Relaxed structures from a DFT study of these cases:
- a layer of atomic O on the Si-terminated C49-TiSi2(021) surface; axes a < c < b, 9.8 O atoms/nm²
- subsurface interstitial O under the Si-terminated C49-TiSi2(021) surface; axes a < c < b
- inward diffusion of O at the Si-terminated C49-TiSi2(021) surface; axes a < c < b
- outward diffusion of O at the Si-terminated C49-TiSi2(021) surface; axes a < c < b
- the transition state for diffusion of O into the Si-terminated C49-TiSi2(021) surface; axes a < c < b

They can include metastable forms, forms that only their symmetry keeps from distorting, and reference structures, such as a clean host or a free molecule. Many lattices were held, and may come from another functional. Learned potentials proposed many of the starting structures, and made any amorphous part.

A slab (8 O, 48 Si and 24 Ti atoms), relaxed in rev-vdW-DF2 with the first 24 atoms held:
80
Lattice="9.3262 0 0 -3.2944 8.7249 0 0 0 25.3" pbc="T T F"
Si 5.663 0.383 5.5
Si 7.674 3.291 5.5
Si 0.358 6.2 5.5
Si 3.088 2.163 5.871
Si 5.099 5.072 5.871
Si -2.217 7.98 5.871
Ti 8.273 0.728 6.526
Ti 0.958 3.636 6.526
Ti 2.968 6.545 6.526
Ti 5.544 2.615 6.798
Ti -1.771 5.523 6.798
Ti 0.239 8.431 6.798
Si 1.403 1.179 7.454
Si 3.414 4.087 7.454
Si 5.425 6.996 7.454
Si 6.144 0.051 7.824
Si 8.154 2.959 7.824
Si 0.839 5.868 7.824
Si 4.296 1.328 8.66
Si 6.307 4.237 8.66
Si -1.009 7.145 8.66
Si 9.037 0.2 9.031
Si 1.721 3.109 9.031
Si 3.732 6.017 9.031
Ti 6.907 1.672 9.703
Ti -0.406 4.58 9.711
Ti 1.603 7.487 9.711
Ti 2.174 0.645 10
Ti 4.189 3.551 10.002
Ti 6.197 6.463 10
Si 0.034 2.129 10.638
Si 2.044 5.034 10.635
Si 4.052 7.941 10.638
Si 4.772 0.996 11.003
Si 6.786 3.909 11.003
Si -0.536 6.818 10.997
Si 2.913 2.28 11.815
Si 4.928 5.194 11.815
Si -2.395 8.103 11.818
Si 7.674 1.142 12.211
Si 0.36 4.063 12.232
Si 2.358 6.953 12.232
Ti 5.576 2.593 12.886
Ti -1.751 5.53 12.885
Ti 0.239 8.41 12.885
Ti 0.803 1.591 13.137
Ti 2.831 4.49 13.129
Ti 4.827 7.411 13.137
Si 6 0.137 13.883
Si 8.023 3.063 13.883
Si 0.689 5.971 13.886
Si 3.421 1.911 14.104
Si 5.453 4.849 14.104
Si -1.931 7.783 14.127
Si 8.832 0.342 15.04
Si 1.638 3.188 15.047
Si 3.629 6.067 15.048
Si 6.356 2.053 15.383
Si -1.108 5.047 15.411
Si 0.919 7.978 15.411
Ti 4.244 3.513 15.84
Ti 2.075 0.673 15.923
Ti 6.135 6.546 15.923
Ti 1.413 5.471 16.55
Ti -0.413 2.756 16.584
Ti 3.307 8.139 16.583
Si -0.8 7.001 16.898
Si 4.424 1.337 17.161
Si 6.344 4.114 17.161
Si 9.08 0.17 17.444
Si 2.402 2.943 17.379
Si 4.127 5.437 17.379
O -2.103 7.902 17.54
O 5.53 0.4 17.894
O 7.611 3.41 17.894
O 1.037 3.709 17.864
O 0.214 6.299 17.919
O 2.928 6.444 17.864
O 2.849 1.403 17.982
O 5.726 5.565 17.982

A slab (8 O, 48 Si and 24 Ti atoms), relaxed in rev-vdW-DF2 with the first 24 atoms held:
80
Lattice="9.3262 0 0 -3.2944 8.7249 0 0 0 25.3" pbc="T T F"
Si 5.663 0.383 5.5
Si 7.674 3.291 5.5
Si 0.358 6.2 5.5
Si 3.088 2.163 5.871
Si 5.099 5.072 5.871
Si -2.217 7.98 5.871
Ti 8.273 0.728 6.526
Ti 0.958 3.636 6.526
Ti 2.968 6.545 6.526
Ti 5.544 2.615 6.798
Ti -1.771 5.523 6.798
Ti 0.239 8.431 6.798
Si 1.403 1.179 7.454
Si 3.414 4.087 7.454
Si 5.425 6.996 7.454
Si 6.144 0.051 7.824
Si 8.154 2.959 7.824
Si 0.839 5.868 7.824
Si 4.296 1.328 8.66
Si 6.307 4.237 8.66
Si -1.009 7.145 8.66
Si 9.037 0.2 9.031
Si 1.721 3.109 9.031
Si 3.732 6.017 9.031
Ti 6.912 1.668 9.708
Ti -0.405 4.577 9.706
Ti 1.607 7.488 9.696
Ti 2.176 0.645 10.007
Ti 4.18 3.555 10.003
Ti 6.198 6.461 10.002
Si 0.039 2.123 10.637
Si 2.044 5.028 10.634
Si 4.063 7.94 10.638
Si 4.776 1.002 11.001
Si 6.778 3.905 10.995
Si -0.528 6.813 11.004
Si 2.914 2.284 11.832
Si 4.923 5.184 11.83
Si -2.396 8.102 11.824
Si 7.675 1.157 12.234
Si 0.35 4.045 12.228
Si 2.367 6.96 12.195
Ti 5.533 2.632 12.867
Ti -1.769 5.5 12.87
Ti 0.266 8.425 12.877
Ti 0.819 1.602 13.169
Ti 2.797 4.499 13.163
Ti 4.826 7.397 13.154
Si 6.009 0.153 13.836
Si 7.994 3.061 13.849
Si 0.729 5.949 13.854
Si 3.359 2.002 14.137
Si 5.347 4.91 14.138
Si -1.861 7.709 14.106
Si 8.988 0.245 15.039
Si 3.341 6.152 15.073
Si 1.563 3.325 15.29
Si 6.217 2.097 15.355
Si -0.975 5.049 15.412
Si 1.062 7.842 15.352
Ti 2.264 0.591 15.881
Ti 4.153 3.618 15.93
Ti 6.198 6.449 15.941
Ti -0.699 2.426 16.424
Ti 3.622 8.496 16.471
Si 6.583 4.068 16.838
Si 4.484 1.134 17.088
Si -0.858 7.076 17.129
Si 4.171 5.832 17.314
Si -2.884 8.706 17.396
Si 2.315 2.361 17.564
O 5.668 0.318 17.85
O 8.336 0.701 17.834
Ti 1.589 5.101 17.769
O 7.609 3.298 17.854
O 3.984 2.569 17.973
O -2.398 7.193 18.023
O 0.153 6.207 18.094
O 1.432 3.401 18.496
O 3.023 5.958 18.527

A slab (8 O, 48 Si and 24 Ti atoms), relaxed in rev-vdW-DF2 with the first 24 atoms held:
80
Lattice="9.3262 0 0 -3.2944 8.7249 0 0 0 25.3" pbc="T T F"
Si 5.663 0.383 5.5
Si 7.674 3.291 5.5
Si 0.358 6.2 5.5
Si 3.088 2.163 5.871
Si 5.099 5.072 5.871
Si -2.217 7.98 5.871
Ti 8.273 0.728 6.526
Ti 0.958 3.636 6.526
Ti 2.968 6.545 6.526
Ti 5.544 2.615 6.798
Ti -1.771 5.523 6.798
Ti 0.239 8.431 6.798
Si 1.403 1.179 7.454
Si 3.414 4.087 7.454
Si 5.425 6.996 7.454
Si 6.144 0.051 7.824
Si 8.154 2.959 7.824
Si 0.839 5.868 7.824
Si 4.296 1.328 8.66
Si 6.307 4.237 8.66
Si -1.009 7.145 8.66
Si 9.037 0.2 9.031
Si 1.721 3.109 9.031
Si 3.732 6.017 9.031
Ti 6.91 1.673 9.71
Ti -0.408 4.578 9.705
Ti 1.603 7.489 9.708
Ti 2.178 0.644 10.004
Ti 4.186 3.554 10.001
Ti 6.196 6.462 9.998
Si 0.032 2.123 10.638
Si 2.04 5.032 10.635
Si 4.053 7.944 10.631
Si 4.775 1.001 11.001
Si 6.781 3.911 11.001
Si -0.534 6.812 11.002
Si 2.932 2.281 11.833
Si 4.915 5.206 11.807
Si -2.39 8.094 11.82
Si 7.663 1.136 12.228
Si 0.356 4.045 12.223
Si 2.358 6.963 12.217
Ti 5.568 2.622 12.886
Ti -1.762 5.5 12.887
Ti 0.256 8.416 12.886
Ti 0.819 1.578 13.123
Ti 2.818 4.51 13.135
Ti 4.815 7.415 13.15
Si 5.975 0.15 13.876
Si 8.022 3.03 13.872
Si 0.7 5.968 13.887
Si 3.465 1.929 14.136
Si 5.379 4.889 14.1
Si -1.877 7.738 14.112
Si 1.615 3.157 15.008
Si 8.949 0.291 15.055
Si 3.519 6.144 15.057
Si 6.224 2.127 15.408
Si -1.048 4.975 15.365
Si 0.98 7.873 15.443
Ti 2.185 0.605 15.87
Ti 4.163 3.657 15.904
Ti 6.134 6.444 15.91
Ti 3.492 8.487 16.491
Ti 1.328 5.212 16.573
Ti -0.538 2.435 16.676
Si 6.569 4.065 16.907
Si 4.371 1.251 17.113
Si -0.981 7.016 17.165
Si 2.162 2.643 17.323
Si 3.827 5.956 17.443
Si -3.131 8.456 17.39
O 5.317 5.034 17.57
O 5.596 0.491 17.866
O 8.407 0.847 17.916
O 0.951 3.6 17.887
O 0.259 6.233 17.859
O 3.755 2.674 17.964
O 7.57 3.378 17.95
O -1.531 8.44 18.039

A slab (8 O, 48 Si and 24 Ti atoms), relaxed in rev-vdW-DF2 with the first 24 atoms held:
80
Lattice="9.3262 0 0 -3.2944 8.7249 0 0 0 25.3" pbc="T T F"
Si 5.663 0.383 5.5
Si 7.674 3.291 5.5
Si 0.358 6.2 5.5
Si 3.088 2.163 5.871
Si 5.099 5.072 5.871
Si -2.217 7.98 5.871
Ti 8.273 0.728 6.526
Ti 0.958 3.636 6.526
Ti 2.968 6.545 6.526
Ti 5.544 2.615 6.798
Ti -1.771 5.523 6.798
Ti 0.239 8.431 6.798
Si 1.403 1.179 7.454
Si 3.414 4.087 7.454
Si 5.425 6.996 7.454
Si 6.144 0.051 7.824
Si 8.154 2.959 7.824
Si 0.839 5.868 7.824
Si 4.296 1.328 8.66
Si 6.307 4.237 8.66
Si -1.009 7.145 8.66
Si 9.037 0.2 9.031
Si 1.721 3.109 9.031
Si 3.732 6.017 9.031
Ti 6.907 1.672 9.693
Ti -0.405 4.579 9.7
Ti 1.605 7.486 9.7
Ti 2.175 0.642 10.001
Ti 4.191 3.55 10.007
Ti 6.199 6.463 10.001
Si 0.034 2.125 10.64
Si 2.047 5.032 10.64
Si 4.055 7.943 10.64
Si 4.773 0.993 10.998
Si 6.789 3.909 10.998
Si -0.531 6.815 10.995
Si 2.912 2.276 11.822
Si 4.931 5.196 11.822
Si -2.384 8.095 11.837
Si 7.667 1.147 12.207
Si 0.356 4.059 12.239
Si 2.36 6.958 12.239
Ti 5.555 2.607 12.872
Ti -1.756 5.528 12.866
Ti 0.24 8.415 12.866
Ti 0.793 1.591 13.143
Ti 2.821 4.497 13.14
Ti 4.823 7.421 13.143
Si 6.004 0.145 13.89
Si 8.017 3.057 13.89
Si 0.689 5.971 13.868
Si 3.389 1.9 14.124
Si 5.451 4.884 14.124
Si -1.913 7.77 14.146
Si 8.843 0.333 15.055
Si 1.656 3.17 15.108
Si 3.65 6.056 15.109
Si 6.294 2.097 15.339
Si -1.112 5.035 15.405
Si 0.928 7.987 15.406
Ti 4.202 3.543 15.802
Ti 2.075 0.647 15.98
Ti 6.16 6.555 15.98
Ti 1.406 5.474 16.448
Ti -0.442 2.734 16.676
Ti 3.317 8.173 16.678
Si -0.78 6.986 16.937
Si 4.355 1.398 17.16
Si 6.263 4.157 17.16
Si 9.096 0.159 17.363
O 0.978 3.499 17.816
O 3.105 6.575 17.817
O 5.51 0.474 17.856
Si 2.592 3.152 17.864
O 7.535 3.403 17.855
Si 3.999 5.187 17.865
O 0.316 6.228 17.88
O 2.86 1.472 18.076
O 5.665 5.529 18.077
O 3.326 4.148 19.01

A slab (8 O, 48 Si and 24 Ti atoms), relaxed in rev-vdW-DF2 with the first 24 atoms held:
80
Lattice="9.3262 0 0 -3.2944 8.7249 0 0 0 25.3" pbc="T T F"
Si 5.663 0.383 5.5
Si 7.674 3.291 5.5
Si 0.358 6.2 5.5
Si 3.088 2.163 5.871
Si 5.099 5.072 5.871
Si -2.217 7.98 5.871
Ti 8.273 0.728 6.526
Ti 0.958 3.636 6.526
Ti 2.968 6.545 6.526
Ti 5.544 2.615 6.798
Ti -1.771 5.523 6.798
Ti 0.239 8.431 6.798
Si 1.403 1.179 7.454
Si 3.414 4.087 7.454
Si 5.425 6.996 7.454
Si 6.144 0.051 7.824
Si 8.154 2.959 7.824
Si 0.839 5.868 7.824
Si 4.296 1.328 8.66
Si 6.307 4.237 8.66
Si -1.009 7.145 8.66
Si 9.037 0.2 9.031
Si 1.721 3.109 9.031
Si 3.732 6.017 9.031
Ti 6.91 1.671 9.699
Ti -0.406 4.579 9.707
Ti 1.605 7.487 9.707
Ti 2.175 0.647 10.002
Ti 4.188 3.552 10.008
Ti 6.194 6.462 10.002
Si 0.036 2.125 10.638
Si 2.046 5.033 10.636
Si 4.056 7.941 10.638
Si 4.773 0.999 10.998
Si 6.783 3.907 10.997
Si -0.538 6.819 10.991
Si 2.909 2.284 11.819
Si 4.922 5.197 11.819
Si -2.398 8.105 11.819
Si 7.676 1.141 12.214
Si 0.36 4.056 12.237
Si 2.364 6.955 12.237
Ti 5.569 2.598 12.875
Ti -1.76 5.524 12.856
Ti 0.243 8.42 12.857
Ti 2.828 4.492 13.144
Ti 0.802 1.6 13.15
Ti 4.818 7.41 13.151
Si 0.689 5.971 13.838
Si 6.001 0.15 13.872
Si 8.011 3.059 13.87
Si 3.402 1.919 14.115
Si 5.437 4.866 14.115
Si -1.913 7.77 14.111
Si 8.852 0.328 15.026
Si 1.651 3.199 15.144
Si 3.621 6.051 15.147
Si 6.32 2.079 15.373
Si -1.099 5.041 15.38
Si 0.928 7.972 15.382
Ti 4.231 3.523 15.828
Ti 2.077 0.645 15.919
Ti 6.163 6.554 15.918
Ti 1.329 5.523 16.451
Ti -0.506 2.675 16.584
Ti 3.352 8.256 16.588
Si -0.816 7.012 16.902
Si 4.386 1.252 17.082
Si 6.413 4.179 17.082
Si 9.121 0.143 17.328
Si 2.347 2.968 17.538
Si 4.088 5.486 17.54
O 5.542 0.445 17.889
O 7.576 3.382 17.888
O 0.895 3.59 17.866
O 0.235 6.282 17.902
O 3 6.628 17.873
O 2.873 1.433 17.999
O 5.711 5.531 17.997
O 3.575 3.979 18.111

A slab (8 O, 48 Si and 24 Ti atoms), relaxed in rev-vdW-DF2 with the first 24 atoms held:
80
Lattice="9.3262 0 0 -3.2944 8.7249 0 0 0 25.3" pbc="T T F"
Si 5.663 0.383 5.5
Si 7.674 3.291 5.5
Si 0.358 6.2 5.5
Si 3.088 2.163 5.871
Si 5.099 5.072 5.871
Si -2.217 7.98 5.871
Ti 8.273 0.728 6.526
Ti 0.958 3.636 6.526
Ti 2.968 6.545 6.526
Ti 5.544 2.615 6.798
Ti -1.771 5.523 6.798
Ti 0.239 8.431 6.798
Si 1.403 1.179 7.454
Si 3.414 4.087 7.454
Si 5.425 6.996 7.454
Si 6.144 0.051 7.824
Si 8.154 2.959 7.824
Si 0.839 5.868 7.824
Si 4.296 1.328 8.66
Si 6.307 4.237 8.66
Si -1.009 7.145 8.66
Si 9.037 0.2 9.031
Si 1.721 3.109 9.031
Si 3.732 6.017 9.031
Ti 6.91 1.668 9.686
Ti -0.404 4.583 9.695
Ti 1.605 7.486 9.697
Ti 2.18 0.647 9.998
Ti 4.192 3.551 10.008
Ti 6.194 6.46 10.003
Si 0.031 2.126 10.632
Si 2.056 5.033 10.649
Si 4.057 7.937 10.644
Si 4.793 0.981 11.008
Si 6.786 3.903 10.99
Si -0.524 6.825 10.991
Si 2.947 2.262 11.837
Si -2.386 8.098 11.816
Si 4.945 5.173 11.861
Si 7.656 1.149 12.209
Si 0.356 4.061 12.229
Si 2.368 6.97 12.245
Ti -1.772 5.536 12.819
Ti 5.561 2.61 12.873
Ti 0.258 8.406 12.889
Ti 0.821 1.602 13.104
Ti 2.823 4.483 13.157
Ti 4.81 7.422 13.153
Si 7.997 3.081 13.857
Si 0.697 5.954 13.867
Si 6.013 0.14 13.973
Si -1.923 7.771 14.114
Si 3.432 1.892 14.154
Si 5.457 4.867 14.196
Si 8.817 0.443 14.939
Si 1.661 3.099 15.112
Si 3.575 6.081 15.097
Si -1.097 5.097 15.327
Si 6.319 2.155 15.403
Si 0.895 7.87 15.53
Ti 2.098 0.582 15.949
Ti 4.18 3.552 15.908
Ti 6.068 6.683 15.957
Ti 1.382 5.286 16.432
Ti -0.574 2.805 16.521
Si 4.363 1.303 17.148
Si -0.833 6.736 17.066
Ti 3.037 7.68 17.229
Si -0.099 0.344 17.304
Si 6.249 4.518 17.496
O 4.945 7.674 17.475
O 0.883 3.582 17.744
O 7.534 3.56 17.814
Si 2.415 2.951 17.857
O 5.42 0.367 18.028
O 2.757 1.285 17.959
O 2.763 6.049 18.091
Si 3.866 4.752 18.271
O 5.386 5.064 18.866
O 3.053 3.665 19.237

A slab (8 O, 48 Si and 24 Ti atoms), relaxed in rev-vdW-DF2 with the first 24 atoms held:
80
Lattice="9.3262 0 0 -3.2944 8.7249 0 0 0 25.3" pbc="T T F"
Si 5.663 0.383 5.5
Si 7.674 3.291 5.5
Si 0.358 6.2 5.5
Si 3.088 2.163 5.871
Si 5.099 5.072 5.871
Si -2.217 7.98 5.871
Ti 8.273 0.728 6.526
Ti 0.958 3.636 6.526
Ti 2.968 6.545 6.526
Ti 5.544 2.615 6.798
Ti -1.771 5.523 6.798
Ti 0.239 8.431 6.798
Si 1.403 1.179 7.454
Si 3.414 4.087 7.454
Si 5.425 6.996 7.454
Si 6.144 0.051 7.824
Si 8.154 2.959 7.824
Si 0.839 5.868 7.824
Si 4.296 1.328 8.66
Si 6.307 4.237 8.66
Si -1.009 7.145 8.66
Si 9.037 0.2 9.031
Si 1.721 3.109 9.031
Si 3.732 6.017 9.031
Ti 6.906 1.666 9.695
Ti -0.405 4.582 9.701
Ti 1.602 7.489 9.699
Ti 2.18 0.654 10.001
Ti 4.187 3.545 10.011
Ti 6.193 6.461 10.002
Si 0.03 2.122 10.632
Si 2.056 5.036 10.641
Si 4.052 7.941 10.635
Si 4.78 0.99 11.014
Si 6.779 3.893 10.992
Si -0.526 6.833 10.992
Si 4.944 5.165 11.846
Si -2.393 8.11 11.81
Si 2.933 2.263 11.852
Si 7.645 1.145 12.224
Si 0.365 4.054 12.218
Si 2.372 6.968 12.227
Ti -1.762 5.539 12.815
Ti 5.55 2.592 12.909
Ti 0.258 8.41 12.903
Ti 0.789 1.598 13.148
Ti 2.823 4.49 13.145
Ti 4.809 7.412 13.111
Si 8.021 3.108 13.82
Si 0.707 5.946 13.843
Si 6.007 0.13 13.98
Si -1.931 7.773 14.101
Si 3.385 1.902 14.18
Si 5.491 4.837 14.168
Si 8.77 0.314 15.013
Si 3.626 6.128 15.043
Si 1.63 3.107 15.137
Si -1.038 5.061 15.294
Si 6.407 2.097 15.44
Si 0.933 7.867 15.518
Ti 4.112 3.694 15.86
Ti 6.158 6.577 15.876
Ti 2.016 0.559 15.976
Ti 1.411 5.346 16.404
Ti -0.552 2.727 16.493
O 5.192 2.205 16.743
Si -0.827 6.722 17.048
Ti 3.227 7.756 17.04
Si 9.019 0.078 17.315
Si 4.317 0.844 17.263
Si 6.58 4.856 17.692
O 0.888 3.613 17.77
O 7.544 3.56 17.791
O 2.87 1.447 17.929
Si 2.444 3.105 17.872
O 2.97 6.159 18.015
O 5.391 0.066 18.187
Si 4.017 4.854 18.249
O 5.507 5.09 18.97
O 3.153 3.791 19.22

A slab (8 O, 48 Si and 24 Ti atoms), relaxed in rev-vdW-DF2 with the first 24 atoms held:
80
Lattice="9.3262 0 0 -3.2944 8.7249 0 0 0 25.3" pbc="T T F"
Si 5.663 0.383 5.5
Si 7.674 3.291 5.5
Si 0.358 6.2 5.5
Si 3.088 2.163 5.871
Si 5.099 5.072 5.871
Si -2.217 7.98 5.871
Ti 8.273 0.728 6.526
Ti 0.958 3.636 6.526
Ti 2.968 6.545 6.526
Ti 5.544 2.615 6.798
Ti -1.771 5.523 6.798
Ti 0.239 8.431 6.798
Si 1.403 1.179 7.454
Si 3.414 4.087 7.454
Si 5.425 6.996 7.454
Si 6.144 0.051 7.824
Si 8.154 2.959 7.824
Si 0.839 5.868 7.824
Si 4.296 1.328 8.66
Si 6.307 4.237 8.66
Si -1.009 7.145 8.66
Si 9.037 0.2 9.031
Si 1.721 3.109 9.031
Si 3.732 6.017 9.031
Ti 6.909 1.671 9.68
Ti -0.405 4.582 9.699
Ti 1.602 7.486 9.698
Ti 2.177 0.647 10.003
Ti 4.186 3.553 10.013
Ti 6.196 6.46 10.003
Si 0.034 2.127 10.634
Si 4.054 7.942 10.634
Si 2.05 5.03 10.654
Si 4.781 0.996 10.995
Si 6.789 3.9 10.995
Si -0.531 6.814 10.995
Si 2.931 2.272 11.845
Si 4.942 5.181 11.845
Si -2.375 8.089 11.829
Si 7.657 1.154 12.197
Si 0.353 4.048 12.236
Si 2.37 6.964 12.235
Ti 5.553 2.609 12.857
Ti -1.764 5.509 12.859
Ti 0.254 8.429 12.858
Ti 0.793 1.58 13.117
Ti 4.833 7.425 13.117
Ti 2.806 4.508 13.19
Si 0.675 5.98 13.841
Si 6.012 0.169 13.92
Si 7.999 3.042 13.922
Si -1.889 7.752 14.137
Si 3.402 1.9 14.161
Si 5.457 4.87 14.16
Si 8.818 0.352 15.011
Si 1.532 3.077 15.108
Si 3.695 6.204 15.106
Si 6.259 2.119 15.389
Si -1.038 5.023 15.465
Si 0.966 7.923 15.46
Ti 4.12 3.599 15.837
Ti 2.072 0.615 15.94
Ti 6.189 6.569 15.941
Ti 1.494 5.418 16.22
Ti -0.58 2.751 16.897
Ti 3.254 8.301 16.887
Si -0.596 6.864 17.005
Si 9.13 0.135 17.306
Si 4.184 1.583 17.448
Si 6.028 4.252 17.446
O 2.956 4.4 17.445
O 5.426 0.634 17.961
O 7.353 3.425 17.963
O 0.703 3.275 18.281
O 3.208 6.908 18.27
O 3.135 2.009 18.747
Si 2.244 3.379 18.689
O 5.258 5.087 18.742
Si 3.661 5.434 18.685
O 2.764 4.538 19.78

A slab (8 O, 48 Si and 24 Ti atoms), relaxed in rev-vdW-DF2 with the first 24 atoms held:
80
Lattice="9.3262 0 0 -3.2944 8.7249 0 0 0 25.3" pbc="T T F"
Si 5.663 0.383 5.5
Si 7.674 3.291 5.5
Si 0.358 6.2 5.5
Si 3.088 2.163 5.871
Si 5.099 5.072 5.871
Si -2.217 7.98 5.871
Ti 8.273 0.728 6.526
Ti 0.958 3.636 6.526
Ti 2.968 6.545 6.526
Ti 5.544 2.615 6.798
Ti -1.771 5.523 6.798
Ti 0.239 8.431 6.798
Si 1.403 1.179 7.454
Si 3.414 4.087 7.454
Si 5.425 6.996 7.454
Si 6.144 0.051 7.824
Si 8.154 2.959 7.824
Si 0.839 5.868 7.824
Si 4.296 1.328 8.66
Si 6.307 4.237 8.66
Si -1.009 7.145 8.66
Si 9.037 0.2 9.031
Si 1.721 3.109 9.031
Si 3.732 6.017 9.031
Ti 6.907 1.672 9.688
Ti -0.403 4.581 9.7
Ti 1.601 7.485 9.7
Ti 2.17 0.648 9.997
Ti 4.196 3.562 10.007
Ti 6.195 6.454 10.002
Si 0.029 2.132 10.635
Si 2.047 5.028 10.649
Si 4.058 7.946 10.639
Si 4.778 1.004 10.997
Si 6.802 3.897 11.013
Si -0.537 6.803 10.992
Si 2.912 2.299 11.799
Si -2.379 8.09 11.826
Si 4.967 5.172 11.867
Si 7.662 1.155 12.203
Si 0.346 4.049 12.234
Si 2.365 6.953 12.231
Ti 0.225 8.419 12.817
Ti 5.56 2.608 12.898
Ti -1.742 5.511 12.896
Ti 0.797 1.607 13.106
Ti 4.843 7.407 13.121
Ti 2.824 4.51 13.178
Si 5.995 0.141 13.849
Si 0.689 5.978 13.871
Si 8.047 3.046 14.022
Si 3.338 1.931 14.081
Si -1.918 7.781 14.134
Si 5.511 4.854 14.216
Si 8.819 0.415 14.996
Si 1.492 3.217 15.113
Si 3.742 6.103 15.089
Si 0.94 7.932 15.33
Si 6.295 1.997 15.411
Si -1.007 5.056 15.546
Ti 2.018 0.756 15.878
Ti 4.159 3.378 15.872
Ti 6.241 6.645 16.056
Ti 1.62 5.589 16.329
Ti 3.252 8.211 16.596
Si 6.349 4.172 17.082
Si -0.496 7.287 17.176
Si 9.128 0.236 17.306
O 3.401 1.968 17.29
Ti -0.1 2.876 17.313
Si 4.002 5.098 17.772
O 2.92 6.376 17.78
O 5.656 5.58 17.932
O 5.498 0.297 18.009
O 7.588 3.491 17.966
Si 3.895 0.443 18.196
O 1.226 2.989 18.6
Si 2.824 2.688 18.759
O 3.62 4.075 19.083
O 3.302 1.308 19.548

A slab (8 O, 48 Si and 24 Ti atoms), relaxed in rev-vdW-DF2 with the first 24 atoms held:
80
Lattice="9.3262 0 0 -3.2944 8.7249 0 0 0 25.3" pbc="T T F"
Si 5.663 0.383 5.5
Si 7.674 3.291 5.5
Si 0.358 6.2 5.5
Si 3.088 2.163 5.871
Si 5.099 5.072 5.871
Si -2.217 7.98 5.871
Ti 8.273 0.728 6.526
Ti 0.958 3.636 6.526
Ti 2.968 6.545 6.526
Ti 5.544 2.615 6.798
Ti -1.771 5.523 6.798
Ti 0.239 8.431 6.798
Si 1.403 1.179 7.454
Si 3.414 4.087 7.454
Si 5.425 6.996 7.454
Si 6.144 0.051 7.824
Si 8.154 2.959 7.824
Si 0.839 5.868 7.824
Si 4.296 1.328 8.66
Si 6.307 4.237 8.66
Si -1.009 7.145 8.66
Si 9.037 0.2 9.031
Si 1.721 3.109 9.031
Si 3.732 6.017 9.031
Ti 6.91 1.669 9.696
Ti -0.407 4.577 9.699
Ti 1.609 7.487 9.707
Ti 2.177 0.642 9.997
Ti 4.192 3.557 10.012
Ti 6.195 6.464 10.006
Si 0.033 2.123 10.625
Si 2.05 5.03 10.641
Si 4.059 7.941 10.645
Si 4.778 1 10.998
Si 6.781 3.908 10.998
Si -0.531 6.812 10.988
Si 2.918 2.272 11.811
Si 4.936 5.203 11.85
Si -2.371 8.087 11.841
Si 7.666 1.151 12.213
Si 0.353 4.053 12.224
Si 2.369 6.949 12.238
Ti -1.779 5.529 12.848
Ti 5.565 2.623 12.894
Ti 0.275 8.399 12.869
Ti 0.806 1.577 13.108
Ti 2.813 4.501 13.151
Ti 4.838 7.448 13.172
Si 0.651 5.956 13.823
Si 6.019 0.164 13.897
Si 8.017 3.065 13.877
Si 3.42 1.853 14.097
Si -1.844 7.759 14.149
Si 5.424 4.946 14.168
Si 1.639 3.051 15.033
Si 8.921 0.343 15.058
Si 3.474 6.251 15.061
Si 6.335 2.087 15.364
Si -1.128 5.044 15.413
Si 1.041 7.909 15.511
Ti 4.188 3.49 15.773
Ti 2.162 0.613 15.981
Ti 6.271 6.608 16.011
Ti 1.337 5.214 16.22
Ti -0.458 2.728 16.577
O 3.48 5.276 16.622
Ti 3.464 8.489 16.885
Si -0.557 6.826 16.993
Si 6.333 4.14 17.102
Si 4.353 1.487 17.253
Si -0.044 0.23 17.359
O 1.099 3.724 17.717
Si 2.667 3.204 17.905
O 7.617 3.457 17.857
O 5.598 0.738 18
O 5.696 5.534 17.988
Si 4.041 5.643 18.189
O 2.922 1.573 18.288
O 3.545 7.154 18.329
O 3.36 4.361 18.965

A slab (8 O, 48 Si and 24 Ti atoms), relaxed in rev-vdW-DF2 with the first 24 atoms held:
80
Lattice="9.3262 0 0 -3.2944 8.7249 0 0 0 25.3" pbc="T T F"
Si 5.663 0.383 5.5
Si 7.674 3.291 5.5
Si 0.358 6.2 5.5
Si 3.088 2.163 5.871
Si 5.099 5.072 5.871
Si -2.217 7.98 5.871
Ti 8.273 0.728 6.526
Ti 0.958 3.636 6.526
Ti 2.968 6.545 6.526
Ti 5.544 2.615 6.798
Ti -1.771 5.523 6.798
Ti 0.239 8.431 6.798
Si 1.403 1.179 7.454
Si 3.414 4.087 7.454
Si 5.425 6.996 7.454
Si 6.144 0.051 7.824
Si 8.154 2.959 7.824
Si 0.839 5.868 7.824
Si 4.296 1.328 8.66
Si 6.307 4.237 8.66
Si -1.009 7.145 8.66
Si 9.037 0.2 9.031
Si 1.721 3.109 9.031
Si 3.732 6.017 9.031
Ti 6.904 1.682 9.68
Ti -0.403 4.578 9.702
Ti 1.6 7.486 9.691
Ti 2.175 0.641 10.013
Ti 4.187 3.551 10.019
Ti 6.199 6.464 10.016
Si 0.042 2.127 10.642
Si 2.05 5.021 10.641
Si 4.05 7.945 10.612
Si 4.778 1.007 11
Si 6.793 3.905 11.009
Si -0.513 6.802 10.986
Si 2.896 2.267 11.841
Si 4.95 5.189 11.85
Si -2.298 8.04 11.898
Si 7.615 1.185 12.157
Si 0.364 4.051 12.249
Si 2.365 6.94 12.2
Ti 5.529 2.641 12.913
Ti -1.738 5.508 12.884
Ti 0.287 8.427 12.863
Ti 0.741 1.522 13.146
Ti 4.829 7.475 13.081
Ti 2.829 4.504 13.179
Si 5.987 0.113 13.794
Si 8.03 3.054 13.865
Si 0.739 5.967 13.888
Si 3.325 1.908 14.15
Si 5.441 4.994 14.193
Si -1.512 7.585 14.313
O 8.951 0.026 14.501
Si 1.549 3.13 15.147
Si 3.627 6.231 15.118
Si 6.214 2.059 15.329
Si -1.109 5.069 15.503
Si 0.978 8.003 15.529
Si 8.192 0.855 15.773
Ti 4.196 3.541 15.818
Ti 6.112 6.881 15.959
Ti 2.071 0.657 16.068
Ti 1.501 5.436 16.4
Si -0.618 6.932 17.04
Ti -0.379 3.02 17.07
Si 6.323 4.247 17.053
Ti 3.14 8.107 17.095
Si 4.309 1.393 17.193
Si 9.104 0.321 17.767
Si 4.096 5.161 17.831
Si 2.713 3.199 17.931
O 5.728 5.713 17.878
O 7.419 3.505 18.04
O 1.143 3.785 17.967
O 3.005 6.424 17.954
O 5.438 0.595 18.092
O 2.814 1.516 18.152
O 3.582 4.113 19.054
